Calculated properties

1. monoclinic zirconium diselenide (ZrSe₂) (space group P2₁/c): rVV10 (remark: doubtful: it includes the strain energy of another functional's geometry) energy relative to the Pca21 structure -29.34 meV/atom
2. NiO (space group R-3m), +3.6% shear strain between [1-100] and [0001]: vdW-DF largest spin moment on one atom 1.317 μB [experiment: unstrained NiO (NaCl type, rhombohedrally distorted, R-3m): ordered moment = 1.8 μB (for Ni)]
3. monoclinic RuPtRh₂Al₈ (space group C2/m): PET-OMat-S (machine-learned potential) shear modulus (Hill average) 63.99 GPa, Young's modulus (Hill average) 164.6 GPa
4. hexagonal WMoTe₄ (space group P6̄m2): r2SCAN+rVV10 (remark: without LO-TO splitting) highest zone-center phonon 292 cm-1
5. RhRu4 (space group R-3m), on the lattice of RhCo4: DFT (PBEsol) (remark: doubtful) density of states within about 0.2 eV of the Fermi level 0.826 states/eV per atom
6. tetragonal Cu₃Te₂ (space group P4mm), (001) biaxial strain, ε = +4.5%: DFT (PBEsol) volume 19.7 Å³/atom
7. Cd5HgTe6 (space group C2/m): PET-MAD-S 1.6 (machine-learned potential) formation energy -0.37 eV/atom
8. TiMo2N3 (space group P-3m1): PET-OMat-S (machine-learned potential) elastic constant C44 232.2 GPa
9. rhombohedral TiCrC₂ (space group R3̄m), +1% strain applied along the [112̄0] axis: DFT (PBE) (remark: doubtful) density of states within about 0.2 eV of the Fermi level 0.524 states/eV per atom, mean Fermi velocity 2.707 10⁵ m/s, energy relative to the unstrained cell 1.337 meV/atom, uniaxial stress, positive in tension 4.466 GPa
10. hexagonal magnesium silicon nitride (MgSiN₂) (space group P6̄m2): PBE+D3(BJ) formation energy 0.39 eV/atom
11. monoclinic In₂GeSiO₇ (space group Cm): DFT (PBEsol) lattice constant a 6.580 Å, lattice constant b 8.747 Å, lattice constant c 4.843 Å, density 5.388 g/cm³, mean distance to the nearest neighbour 1.761 Å, β of the conventional cell 102.0 °
12. cubic LiMgF₃ (space group Pm3̄m): HSE06@PBE calculated band gap 8.01 eV
13. tetragonal CaPbZr₂O₆ (space group P4/mmm): MACE-MPA-0 (machine-learned potential) volume 14.6 Å³/atom
14. monoclinic CoPdGe₂ (space group P2₁): DFT (PBEsol) volume 13.8 Å³/atom
15. monoclinic CoNiSiO₄ (space group P2₁/c): PBE+U volume 10.6 Å³/atom
16. thortveitite-type indium disilicate, (001) biaxial strain, ε = +1%: DFT (PBEsol) energy relative to the unstrained cell 1.435 meV/atom, mean in-plane stress, positive in tension 2.021 GPa